DFT results

half-Heusler NiZnSb by RPBE + Boltzmann transport with electron-phonon scattering (remark: the same calculation in r2SCAN missed its lab check on Hall coefficients for a constant mean free path) → ordinary low-field Hall coefficient R_H at 295 K (negative for electrons) 1.30 ×10⁻¹⁰ m³/C, phonon-limited μ_H(295 K) 13 cm²/(V s)
η2-CuAl (space group C2/m), r2SCAN-optimized geometry with lattice parameters b < c < a by r2SCAN + Boltzmann transport with a constant mean free path (remark: this method missed its lab check) → orientationally averaged weak-field ordinary Hall coefficient at 295 K 1.34 ×10⁻¹⁰ m³/C
TiIrGe (space group Pnma), structure optimized with r2SCAN, axes chosen so that c > a > b by r2SCAN + Boltzmann transport with a constant relaxation time (remark: this method missed its lab check on Hall coefficients for a constant mean free path) → ordinary R_H (B ∥ a, B → 0, 295 K) -0.988 ×10⁻¹⁰ m³/C, ordinary Hall effect (OHE) coefficient in a weak b-axis magnetic field at 295 K (negative for electrons) 1.29 ×10⁻¹⁰ m³/C, low-field ordinary Hall coefficient R_H at 295 K for B ∥ c -0.704 ×10⁻¹⁰ m³/C, orientationally averaged weak-field ordinary Hall coefficient at 295 K -0.132 ×10⁻¹⁰ m³/C
antiperovskite Y3TlC (space group Pm-3m), r2SCAN structure by PBEsol + Boltzmann transport with a constant mean free path (remark: the same calculation in r2SCAN missed its lab check; its Fermi surface is small, so slight doping could change this greatly) → ordinary low-field Hall coefficient R_H at 295 K (negative for electrons) -140 ×10⁻¹⁰ m³/C